Formula & Symmetry & Case & Method & Remark & Result \\
\hline
gallium arsenide (GaAs) & - & W at an interstitial site ($\mathrm{W_{i}}$), neutral defects at 1e20 cm⁻³ & HSE06 (partly with r²SCAN force constants) + T-matrix and Boltzmann transport & the same calculation in r2SCAN missed its lab check; from a small supercell, whose images affect the defect strongly & average phonon-defect scattering rate at 0.5 THz due to force-constant changes only 0.042 ns⁻¹; average phonon-defect scattering rate at 1 THz due to force-constant changes only 0.95 ns⁻¹; average phonon-defect scattering rate at 1.5 THz due to force-constant changes only 18 ns⁻¹; average phonon-defect scattering rate at 2 THz due to force-constant changes only 140 ns⁻¹; average phonon-defect scattering rate at 3 THz due to force-constant changes only 100 ns⁻¹; average phonon-defect scattering rate at 4 THz due to force-constant changes only 76 ns⁻¹ \\
4H-silicon carbide & - & Ti replacing C ($\mathrm{Ti_{C}}$), 4H polytype, hexagonal C site, charge state +2, Ti relaxed off-center, resembling a vacancy-interstitial pair, free-carrier scattering neglected, defect concentration 1×10²⁰ cm⁻³ & r²SCAN + T-matrix and Boltzmann transport & this method missed its lab check on dopants that give free carriers; the defect's scattering is probably a little low & average phonon-defect scattering rate at 2 THz due to force-constant changes only 0.44 ns⁻¹; average phonon-defect scattering rate at 3 THz due to force-constant changes only 2.7 ns⁻¹; average phonon-defect scattering rate at 4 THz due to force-constant changes only 12 ns⁻¹; average phonon-defect scattering rate at 6 THz due to force-constant changes only 160 ns⁻¹; average phonon-defect scattering rate at 8 THz due to force-constant changes only 200 ns⁻¹; average phonon-defect scattering rate at 12 THz due to force-constant changes only 200 ns⁻¹ \\
indium gallium zinc oxide (ZnInGaO$_4$) & R3m & Sb replacing Ga ($\mathrm{Sb_{Ga}}$), ordered host, 1×10²⁰ defects per cm³ in charge state +2, excluding free-carrier scattering & PBEsol (partly with r²SCAN force constants) + T-matrix and Boltzmann transport & the same calculation in r2SCAN missed its lab check on dopants that give free carriers; the defect's scattering is probably a little low; the real, disordered material conducts heat much less well & average phonon-defect scattering rate at 0.5 THz due to force-constant changes only 0.012 ns⁻¹; average phonon-defect scattering rate at 1 THz due to force-constant changes only 0.16 ns⁻¹; average phonon-defect scattering rate at 1.5 THz due to force-constant changes only 0.74 ns⁻¹; average phonon-defect scattering rate at 2 THz due to force-constant changes only 2.4 ns⁻¹; average phonon-defect scattering rate at 3 THz due to force-constant changes only 32 ns⁻¹; average phonon-defect scattering rate at 4 THz due to force-constant changes only 40 ns⁻¹ \\
beta-gallium oxide & C2/m & Be replacing Ga ($\mathrm{Be_{Ga}}$), 1 × 10²⁰ defects per cm³ on tetrahedral gallium sites, each of charge -1, excluding scattering by free electrons and holes & HSE06 (partly with r²SCAN force constants) + T-matrix and Boltzmann transport & the same calculation in r2SCAN missed its lab check on dopants that give free carriers; the defect's scattering is probably a little low; the change in the bonds probably reaches beyond the atoms calculated & average phonon-defect scattering rate at 1.5 THz due to force-constant changes only 0.56 ns⁻¹; average phonon-defect scattering rate at 2 THz due to force-constant changes only 2.9 ns⁻¹; average phonon-defect scattering rate at 3 THz due to force-constant changes only 29 ns⁻¹; average phonon-defect scattering rate at 4 THz due to force-constant changes only 55 ns⁻¹; average phonon-defect scattering rate at 6 THz due to force-constant changes only 41 ns⁻¹ \\
magnesium oxide (MgO) & - & Ag replacing Mg ($\mathrm{Ag_{Mg}}$), charge state -1, free-carrier scattering neglected, defect concentration 1 × 10²⁰ cm⁻³ & r²SCAN + T-matrix and Boltzmann transport & this method missed its lab check on dopants that give free carriers; the defect's scattering is probably a little low & average phonon-defect scattering rate at 2 THz due to force-constant changes only 0.28 ns⁻¹; average phonon-defect scattering rate at 3 THz due to force-constant changes only 1.5 ns⁻¹; average phonon-defect scattering rate at 4 THz due to force-constant changes only 5.5 ns⁻¹; average phonon-defect scattering rate at 6 THz due to force-constant changes only 110 ns⁻¹; average phonon-defect scattering rate at 8 THz due to force-constant changes only 110 ns⁻¹; average phonon-defect scattering rate at 12 THz due to force-constant changes only 170 ns⁻¹ \\
aluminum nitride (AlN) & - & B replacing N ($\mathrm{B_{N}}$), charge state -2, free-carrier scattering neglected, defect concentration 1 × 10²⁰ cm⁻³ & PBEsol (partly with r²SCAN force constants) + T-matrix and Boltzmann transport & the same calculation in r2SCAN missed its lab check on dopants that give free carriers; the defect's scattering is probably a little low; the change in the bonds probably reaches beyond the atoms calculated & average phonon-defect scattering rate at 2 THz due to force-constant changes only 1.0 ns⁻¹; average phonon-defect scattering rate at 3 THz due to force-constant changes only 48 ns⁻¹; average phonon-defect scattering rate at 4 THz due to force-constant changes only 23 ns⁻¹; average phonon-defect scattering rate at 6 THz due to force-constant changes only 86 ns⁻¹; average phonon-defect scattering rate at 8 THz due to force-constant changes only 89 ns⁻¹; average phonon-defect scattering rate at 12 THz due to force-constant changes only 91 ns⁻¹ \\
wurtzite ZnO & P63mc & Sb on Zn's site, charge +3, no free-carrier scattering, 1e20 defects/cm³ & r²SCAN + T-matrix and Boltzmann transport & this method missed its lab check on dopants that give free carriers; the defect's scattering is probably a little low; the change in the bonds probably reaches beyond the atoms calculated & average phonon-defect scattering rate at 1.5 THz due to force-constant changes only 45 ns⁻¹; average phonon-defect scattering rate at 2 THz due to force-constant changes only 55 ns⁻¹; average phonon-defect scattering rate at 3 THz due to force-constant changes only 100 ns⁻¹; average phonon-defect scattering rate at 4 THz due to force-constant changes only 89 ns⁻¹ \\
α-alumina & R$\bar{3}$c & Na at an interstitial site ($\mathrm{Na_{i}}$), charge state +1, free-carrier scattering neglected, defect concentration 1 × 10²⁰ cm⁻³ & PBEsol (partly with r²SCAN force constants) + T-matrix and Boltzmann transport & the same calculation in r2SCAN missed its lab check on dopants that give free carriers; the defect's scattering is probably a little low & average phonon-defect scattering rate at 2 THz due to force-constant changes only 0.29 ns⁻¹; average phonon-defect scattering rate at 3 THz due to force-constant changes only 1.6 ns⁻¹; average phonon-defect scattering rate at 4 THz due to force-constant changes only 5.5 ns⁻¹; average phonon-defect scattering rate at 6 THz due to force-constant changes only 47 ns⁻¹; average phonon-defect scattering rate at 8 THz due to force-constant changes only 130 ns⁻¹; average phonon-defect scattering rate at 12 THz due to force-constant changes only 170 ns⁻¹ \\
zinc-blende GeSi & F$\bar{4}$3m & Cr replacing Si ($\mathrm{Cr_{Si}}$), 1×10²⁰ neutral defects per cm³, each with 2 unpaired electrons, host modeled as ordered & HSE06 (partly with r²SCAN force constants) + T-matrix and Boltzmann transport & the same calculation in r2SCAN missed its lab check; leaves out scattering by the defect's spin or reorientation; from a small supercell, whose images affect the defect strongly; the real, disordered material conducts heat much less well & average phonon-defect scattering rate at 0.5 THz due to force-constant changes only 0.032 ns⁻¹; average phonon-defect scattering rate at 1 THz due to force-constant changes only 0.59 ns⁻¹; average phonon-defect scattering rate at 1.5 THz due to force-constant changes only 4.3 ns⁻¹; average phonon-defect scattering rate at 2 THz due to force-constant changes only 70 ns⁻¹; average phonon-defect scattering rate at 3 THz due to force-constant changes only 98 ns⁻¹; average phonon-defect scattering rate at 4 THz due to force-constant changes only 74 ns⁻¹ \\
monoclinic hafnium oxide & P2$_1$/c & C replacing O ($\mathrm{C_{O}}$), threefold-coordinated O site, -2 charge state, free-carrier scattering neglected, defect concentration 1×10²⁰ cm⁻³ & PBEsol (partly with r²SCAN force constants) + T-matrix and Boltzmann transport & the same calculation in r2SCAN missed its lab check on dopants that give free carriers; the defect's scattering is probably a little low; the host's anharmonic force constants fit less well than usual & average phonon-defect scattering rate at 1.5 THz due to force-constant changes only 4.7 ns⁻¹; average phonon-defect scattering rate at 2 THz due to force-constant changes only 30 ns⁻¹; average phonon-defect scattering rate at 3 THz due to force-constant changes only 66 ns⁻¹; average phonon-defect scattering rate at 4 THz due to force-constant changes only 53 ns⁻¹; average phonon-defect scattering rate at 6 THz due to force-constant changes only 75 ns⁻¹; average phonon-defect scattering rate at 8 THz due to force-constant changes only 110 ns⁻¹ \\
wurtzite BeO & P63mc & F on O's site, charge +1, no free-carrier scattering, 1e20 defects/cm³ & PBEsol (partly with r²SCAN force constants) + T-matrix and Boltzmann transport & the same calculation in r2SCAN missed its lab check on dopants that give free carriers; the defect's scattering is probably a little low & average phonon-defect scattering rate at 3 THz due to force-constant changes only 0.22 ns⁻¹; average phonon-defect scattering rate at 4 THz due to force-constant changes only 0.73 ns⁻¹; average phonon-defect scattering rate at 6 THz due to force-constant changes only 6.2 ns⁻¹; average phonon-defect scattering rate at 8 THz due to force-constant changes only 53 ns⁻¹; average phonon-defect scattering rate at 12 THz due to force-constant changes only 53 ns⁻¹; average phonon-defect scattering rate at 16 THz due to force-constant changes only 42 ns⁻¹ \\
germanium (Ge) & - & In on a lattice site ($\mathrm{In_{Ge}}$), charge state -1, free-carrier scattering neglected, defect concentration 1 × 10²⁰ cm⁻³ & PBEsol (partly with r²SCAN force constants) + T-matrix and Boltzmann transport & the same calculation in r2SCAN missed its lab check on dopants that give free carriers; the host's gap nearly or wholly closes in this functional & average phonon-defect scattering rate at 0.5 THz due to force-constant changes only 0.017 ns⁻¹; average phonon-defect scattering rate at 1 THz due to force-constant changes only 0.33 ns⁻¹; average phonon-defect scattering rate at 1.5 THz due to force-constant changes only 6.6 ns⁻¹; average phonon-defect scattering rate at 2 THz due to force-constant changes only 63 ns⁻¹; average phonon-defect scattering rate at 3 THz due to force-constant changes only 32 ns⁻¹; average phonon-defect scattering rate at 4 THz due to force-constant changes only 1.1 ns⁻¹ \\
C & Fd-3m & interstitial As, charge +2, 1 unpaired electron, no free-carrier scattering, 1e20 defects/cm³ & r²SCAN + T-matrix and Boltzmann transport & this method missed its lab check on dopants that give free carriers; leaves out scattering by the defect's spin or reorientation & average phonon-defect scattering rate at 4 THz due to force-constant changes only 1.1 ns⁻¹; average phonon-defect scattering rate at 6 THz due to force-constant changes only 6.9 ns⁻¹; average phonon-defect scattering rate at 8 THz due to force-constant changes only 39 ns⁻¹; average phonon-defect scattering rate at 12 THz due to force-constant changes only 160 ns⁻¹; average phonon-defect scattering rate at 16 THz due to force-constant changes only 200 ns⁻¹; average phonon-defect scattering rate at 24 THz due to force-constant changes only 150 ns⁻¹ \\
cubic boron nitride & - & Ni at an interstitial site ($\mathrm{Ni_{i}}$), defect charge +2, spin moment 2 μ$_B$, concentration 1·10²⁰ cm⁻³, neglecting scattering by free electrons and holes & r²SCAN + T-matrix and Boltzmann transport & this method missed its lab check on dopants that give free carriers; the defect's scattering is probably a little low; leaves out scattering by the defect's spin or reorientation; rough, as a distortion around the defect is nearly unstable & average phonon-defect scattering rate at 3 THz due to force-constant changes only 1.9 ns⁻¹; average phonon-defect scattering rate at 4 THz due to force-constant changes only 7.1 ns⁻¹; average phonon-defect scattering rate at 6 THz due to force-constant changes only 57 ns⁻¹; average phonon-defect scattering rate at 8 THz due to force-constant changes only 270 ns⁻¹; average phonon-defect scattering rate at 12 THz due to force-constant changes only 240 ns⁻¹; average phonon-defect scattering rate at 16 THz due to force-constant changes only 190 ns⁻¹ \\
indium arsenide (InAs) & - & Li at an interstitial site ($\mathrm{Li_{i}}$), charge state +1, free-carrier scattering neglected, defect concentration 1 × 10²⁰ cm⁻³ & HSE06 (partly with r²SCAN force constants) + T-matrix and Boltzmann transport & the same calculation in r2SCAN missed its lab check on dopants that give free carriers; the defect's scattering is probably a little low & average phonon-defect scattering rate at 0.5 THz due to force-constant changes only 0.017 ns⁻¹; average phonon-defect scattering rate at 1 THz due to force-constant changes only 0.56 ns⁻¹; average phonon-defect scattering rate at 1.5 THz due to force-constant changes only 11 ns⁻¹; average phonon-defect scattering rate at 2 THz due to force-constant changes only 42 ns⁻¹ \\
bixbyite indium oxide & Ia$\bar{3}$ & Hf replacing In ($\mathrm{Hf_{In}}$), In site with C2 symmetry, charge state +1, free-carrier scattering neglected, defect concentration 1 × 10²⁰ cm⁻³ & PBEsol (partly with r²SCAN force constants) + T-matrix and Boltzmann transport & the same calculation in r2SCAN missed its lab check on dopants that give free carriers; the defect's scattering is probably a little low & average phonon-defect scattering rate at 0.5 THz due to force-constant changes only 0.0025 ns⁻¹; average phonon-defect scattering rate at 1 THz due to force-constant changes only 0.050 ns⁻¹; average phonon-defect scattering rate at 1.5 THz due to force-constant changes only 0.32 ns⁻¹; average phonon-defect scattering rate at 2 THz due to force-constant changes only 1.4 ns⁻¹; average phonon-defect scattering rate at 3 THz due to force-constant changes only 10 ns⁻¹; average phonon-defect scattering rate at 4 THz due to force-constant changes only 14 ns⁻¹ \\
gallium nitride (GaN) & - & As replacing Ga ($\mathrm{As_{Ga}}$), charge state +2, free-carrier scattering neglected, defect concentration 1 × 10²⁰ cm⁻³ & HSE06 (partly with r²SCAN force constants) + T-matrix and Boltzmann transport & the same calculation in r2SCAN missed its lab check on dopants that give free carriers; the defect's scattering is probably a little low & average phonon-defect scattering rate at 1 THz due to force-constant changes only 0.0067 ns⁻¹; average phonon-defect scattering rate at 1.5 THz due to force-constant changes only 0.040 ns⁻¹; average phonon-defect scattering rate at 2 THz due to force-constant changes only 0.15 ns⁻¹; average phonon-defect scattering rate at 3 THz due to force-constant changes only 1.2 ns⁻¹; average phonon-defect scattering rate at 4 THz due to force-constant changes only 7.0 ns⁻¹; average phonon-defect scattering rate at 6 THz due to force-constant changes only 39 ns⁻¹ \\
silicon (Si) & - & H at an interstitial site ($\mathrm{H_{i}}$), charge state +1, free-carrier scattering neglected, defect concentration 1 × 10²⁰ cm⁻³ & PBEsol (partly with r²SCAN force constants) + T-matrix and Boltzmann transport & the same calculation in r2SCAN missed its lab check on dopants that give free carriers; rough, as an atom is too loosely held to be harmonic; rough, as it relaxed to another structure than r2SCAN's; that move may be an artifact of one k-point; rough, as its distortion may be an artifact of one k-point & average phonon-defect scattering rate at 1 THz due to force-constant changes only 0.040 ns⁻¹; average phonon-defect scattering rate at 1.5 THz due to force-constant changes only 0.23 ns⁻¹; average phonon-defect scattering rate at 2 THz due to force-constant changes only 1.0 ns⁻¹; average phonon-defect scattering rate at 3 THz due to force-constant changes only 73 ns⁻¹; average phonon-defect scattering rate at 4 THz due to force-constant changes only 51 ns⁻¹; average phonon-defect scattering rate at 6 THz due to force-constant changes only 35 ns⁻¹ \\
β-silicon nitride & - & Sb replacing Si ($\mathrm{Sb_{Si}}$), charge state -1, off-site Sb (interstitial–vacancy-like), free-carrier scattering neglected, defect concentration 1×10²⁰ cm⁻³ & HSE06 (partly with r²SCAN force constants) + T-matrix and Boltzmann transport & the same calculation in r2SCAN missed its lab check on dopants that give free carriers; the defect's scattering is probably a little low; this method makes the pure crystal's conductivity far too high & average phonon-defect scattering rate at 2 THz due to force-constant changes only 1.1 ns⁻¹; average phonon-defect scattering rate at 3 THz due to force-constant changes only 15 ns⁻¹; average phonon-defect scattering rate at 4 THz due to force-constant changes only 18 ns⁻¹; average phonon-defect scattering rate at 6 THz due to force-constant changes only 190 ns⁻¹; average phonon-defect scattering rate at 8 THz due to force-constant changes only 170 ns⁻¹; average phonon-defect scattering rate at 12 THz due to force-constant changes only 150 ns⁻¹ \\
aluminum arsenide (AlAs) & - & Mo replacing Al ($\mathrm{Mo_{Al}}$), defect charge +1, spin moment 2 μ$_B$, concentration 1·10²⁰ cm⁻³, neglecting scattering by free electrons and holes & r²SCAN + T-matrix and Boltzmann transport & this method missed its lab check on dopants that give free carriers; the defect's scattering is probably a little low; leaves out scattering by the defect's spin or reorientation & average phonon-defect scattering rate at 0.5 THz due to force-constant changes only 0.0092 ns⁻¹; average phonon-defect scattering rate at 1 THz due to force-constant changes only 0.16 ns⁻¹; average phonon-defect scattering rate at 1.5 THz due to force-constant changes only 0.93 ns⁻¹; average phonon-defect scattering rate at 2 THz due to force-constant changes only 3.4 ns⁻¹; average phonon-defect scattering rate at 3 THz due to force-constant changes only 27 ns⁻¹; average phonon-defect scattering rate at 4 THz due to force-constant changes only 32 ns⁻¹ \\
indium phosphide (InP) & - & Al replacing In ($\mathrm{Al_{In}}$), neutral defects at 1e20 cm⁻³ & PBEsol (partly with r²SCAN force constants) + T-matrix and Boltzmann transport & the same calculation in r2SCAN missed its lab check & average phonon-defect scattering rate at 0.5 THz due to force-constant changes only 0.0051 ns⁻¹; average phonon-defect scattering rate at 1 THz due to force-constant changes only 0.16 ns⁻¹; average phonon-defect scattering rate at 1.5 THz due to force-constant changes only 2.9 ns⁻¹; average phonon-defect scattering rate at 2 THz due to force-constant changes only 23 ns⁻¹; average phonon-defect scattering rate at 3 THz due to force-constant changes only 12 ns⁻¹ \\